DFT results

With r²SCAN+rVV10, we obtain for MnSbSe3 (space group Pnma) a total magnetic moment per atom of 0.8 μ_B/atom.
Calculations on WNa3O3N (space group Pmn21) with r²SCAN yield a calculated E_g of 3.8 eV.
Calculations on Zr4CoAl (space group I422) with r²SCAN yield a product of resistivity and electron mean free path along the least favourable axis of 28.5 ×10⁻¹⁶ Ω m² and a degree of transport spin polarisation of 40 %.
Calculations on C10H9AgF3N3O3S (space group P-1) with r²SCAN+rVV10 yield a 2p-projected electron count per N site in the occupied bands of 3.6, an occupied N 2p band centre relative to the VBM of -3.94 eV, a 1s-projected electron count per H site in the occupied bands of 0.6, an occupied H 1s band centre relative to the VBM of -5.48 eV, a 3p-projected electron count per S site in the occupied bands of 1.4 and an occupied S 3p band centre relative to the VBM of -6.31 eV.
Calculations on CrYb2Na3O6 (space group C2/m) with r²SCAN+U yield a hole effective mass along the a axis of 6.1 mₑ and a m_h* along b of 6.2 mₑ.
Calculations on Ru2NiLa2 (space group Immm) with r²SCAN yield a real relative permittivity (n² − k²) at 633 nm of 5.4 and an Im(ε) at 633 nm of 31.
Calculations on Ce2Rb5F12 (space group C2/m) with r²SCAN+U yield a mean atomic volume of 20 Å³ per atom.
Calculations on CuEr2KS4 (space group Cmcm) with r²SCAN yield an enthalpy of formation of -1.9 eV per atom.
With r²SCAN, we obtain for Sr2Ag3US6 (space group C2/m) a calculated E_g of 1.2 eV.
Calculations on NpAgRbTe3 (space group Cmcm) with r²SCAN+rVV10 yield an occupied Np 5f band centre relative to the VBM of -0.88 eV, a 5s-projected electron count per Te site in the occupied bands of 1.7, an occupied Te 5s band centre relative to the VBM of -10.23 eV, a 5p-projected electron count per Te site in the occupied bands of 4.6 and an occupied Te 5p band centre relative to the VBM of -1.67 eV.
With r²SCAN, we obtain for InAu4GeSb2 (space group Fmmm) a DOS at E_F of 0.48 per eV per atom.
Calculations on C13H16S5 (space group P21) with r²SCAN+rVV10 yield a 2p-projected electron count per C site in the occupied bands of 3.1, a 1s-projected electron count per H site in the occupied bands of 0.7, an occupied H 1s band centre relative to the VBM of -5.27 eV, a 3p-projected electron count per S site in the occupied bands of 4.0 and an occupied S 3p band centre relative to the VBM of -3.41 eV.
Calculations on Tl2TiCl5F (space group I4mm) with HSE yield a calculated E_g of 2.8 eV.
Calculations on ZnPd2Y4 (space group R-3m) with r²SCAN (remark: metallic, and in good metals electrons carry most of the heat) yield a K/μ of 2.88, a speed of sound (longitudinal) of 4.07 km/s, a sound velocity v_T (shear mode) of 1.99 km/s, a Debye sound velocity v_D of 2.23 km/s, a Debye temperature of 229 K and a κ_ph,min of 0.53 W m⁻¹ K⁻¹.
With r²SCAN+SOC, we obtain for SnMgLi2S4 (space group I-4) an E_g (r2SCAN+SOC) of 2.99 eV.
With r²SCAN+rVV10, we obtain for GaCs2BSe4 (space group C2) a 5p-projected electron count per Cs site in the occupied bands of 6.0, an occupied Cs 5p band centre relative to the VBM of -8.16 eV, a 4s-projected electron count per Ga site in the occupied bands of 1.0, an occupied Ga 4s band centre relative to the VBM of -6.87 eV, a 4p-projected electron count per Ga site in the occupied bands of 1.8 and a 2p-projected electron count per B site in the occupied bands of 2.3.